According to PBEsol, the (100) facet of InRh<sub>3</sub> [I4/mmm] (5.9 Å thin film) has a specific surface energy of 2.1 J/m².

According to vdW-DF-cx, the (100) facet of ZnCd<sub>2</sub>S<sub>2</sub>Te [Imm2] (6.2 Å thin film) (remark: doubtful: it includes the strain energy of another functional's geometry) has a specific surface energy of 0.5 J/m².

At the r2SCAN+D3(BJ)-ATM level, the (100) facet of CuPdSc [Cmcm] (8.5 Å thin film) shows a specific surface energy of 1.8 J/m².

At the LDA level, the (100) facet of HgTl<sub>2</sub>SiSe<sub>4</sub> [I-42m] (11.9 Å thin film) (remark: doubtful: it includes the strain energy of another functional's geometry) shows a specific surface energy of 0.3 J/m².

According to SevenNet-l3i5 (machine-learned potential), the (100) facet of SnSrS<sub>2</sub> [P2<sub>1</sub>/m] (8.4 Å thin film) has a specific surface energy of 0.4 J/m².

According to r²SCAN, the (10-10) facet of ordered CaCu<sub>2</sub>Si<sub>0.5</sub>Ge<sub>0.5</sub> [P-3m1] (3.5 Å thin film) has a specific surface energy of 1.4 J/m².

According to HSE06, the (010) facet of Ga<sub>2</sub>Ni<sub>4</sub>La<sub>3</sub> [C2/m] (8.4 Å thin film) (remark: doubtful: it includes the strain energy of another functional's geometry) has a specific surface energy of 1.2 J/m².

At the PBEsol level, the (010) surface of Ta2Co3Cu3 [Cm] (7.2 Å film) shows a specific surface energy of 2.8 J/m².

At the HISS level, the (100) surface of Mg4Ag3 [I4/mmm] (6.6 Å film) (remark: doubtful: it includes the strain energy of another functional's geometry) shows a specific surface energy of 1.0 J/m².

At the PET-OMat-S (machine-learned potential) level, the (100) surface of Fe2Zr2CSi2 [C2/m] (4.0 Å film) shows a specific surface energy of 2.7 J/m².

At the HSEsol level, the (100) facet of Co<sub>2</sub>RhIr [I-4m2] (7.2 Å thin film) (remark: doubtful: it includes the strain energy of another functional's geometry) shows a specific surface energy of 2.2 J/m².

According to PBEsol, the (010) surface of Pt2AuZn6 [C2/m] (5.7 Å film) has a specific surface energy of 1.4 J/m².